DFT results

[r²SCAN+rVV10] perovskite BaTiO3 with 1 Zn for Ba in 8 formula units, stress-free, space group P4mm, pseudocubic axes a ≤ b ≤ c (remark: not checked against measurements; includes local shifts around the defects): average Ti polar off-centering along a = 0.000 Å, mean polar off-centring of titanium along the b axis = 0.000 Å, mean polar off-centring of titanium along the c axis = 0.235 Å
[r²SCAN] ZnSe (F-43m) with In on 3.12% of the Zn sites (6.9×10²⁰ cm⁻³), periodic array of neutral dopants, at the undoped r2SCAN lattice, no spin-orbit coupling (remark: not checked against measurements; its carriers are neither clearly free nor bound): mean energy of the majority-spin In s level in the conduction band (above the valence band edge) = 2.31 eV, bottom of the majority-spin In s level in the conduction band (above the valence band edge) = 2.11 eV, top of the majority-spin In s level in the conduction band (above the valence band edge) = 2.38 eV, filling of the majority-spin In s level in the conduction band = 82 %, share on In of the majority-spin In s level in the conduction band = 39 %
[HSE06] P21/c HfO₂ with 6.25% of the cations replaced by Tm, charge-balanced by O vacancies at 1.56% site concentration, relaxed lattice parameters and positions (zero stress), one Hf₃₀Tm₂O₆₃ SQS, no configurational averaging (remark: not checked against measurements): mean high-frequency relative permittivity = 4.21
[r²SCAN on HSE06 geometries] monoclinic ZrO2 (space group P21/c), Mn on Zr's site, charge -1, spin 2, about C1 symmetry, nucleus: O with 2 Zr at 2.00 to 2.08 Å and 1 Mn at 2.18 Å, 2.18 Å from the atom with the most spin: ¹⁷O quadrupolar coupling constant CQ = -1.15 MHz, net unpaired spin inside the atomic Voronoi polyhedron = 0.064 electrons
[r²SCAN] interstitial H in amorphous In-Mg oxide (In:Mg = 5:1) (remark: a learned potential made the glass; not checked against measurements; some of its traps are shallow in r2SCAN, and may ionise in a larger cell): standard deviation across sites of the energy of a hydroxyl next to two trapped electrons relative to the hydride in charge state -1 = 0.48 eV
[PBEsol on HSE06 geometries] 2H-AlN, Zn_Al center, charge +1, spin 1, about Cs symmetry, nucleus: Al with 4 N at 1.87 to 1.90 Å, 1.9 Å from the atom with the most spin, mean of 2 alike (remark: the isotropic part lacks core polarization): ²⁷Al Fermi contact coupling A_iso = -8.60 MHz, ²⁷Al dipolar hyperfine coupling b (A∥ = a_iso + 2b) = 0.41 MHz
[HSE06 on r²SCAN geometries] amorphous multicomponent oxide with In, Ga and Zn cations in a mole ratio of 1:2:1, Ga atom (with a share of the trapped electrons; neighbours O at 1.92, 1.92 and 1.99 Å; nearest metal Zn at 2.44 Å; 1.73 Å from the defect) at an O vacancy holding one H (charge -1; as H on metal; the missing O was bonded to 2 In and 1 Ga; nearest metals Zn at 1.6 Å, Ga at 1.7 Å, In at 2.3 Å, In at 2.5 Å and In at 3.7 Å) (remark: such values missed their lab check; a learned potential made the glass; metals trap two of the electrons, and in HSE06 such forms are almost never as stable as charge +1): gallium-71 quadrupolar coupling C_Q = -27.4 MHz, asymmetry parameter of the nuclear quadrupole interaction = 0.70
[r²SCAN] amorphous gallium-zinc oxide (5:1 Ga:Zn), O atom (bonded to 3 Ga and 1 Zn; to 2 Ga and 1 Zn without the defect; 2.07 Å from the defect) at an O vacancy (charge +2; the missing O was bonded to 3 Ga; nearest metals Ga at 2.0 Å, Ga at 2.1 Å, Ga at 2.7 Å, Ga at 2.9 Å and Ga at 3.3 Å) (remark: such values missed their lab check; a learned potential made the glass; includes a lasting rearrangement of the glass): ¹⁷O quadrupole coupling constant (C_Q) = 5.01 MHz, asymmetry parameter of the nuclear quadrupole interaction = 0.57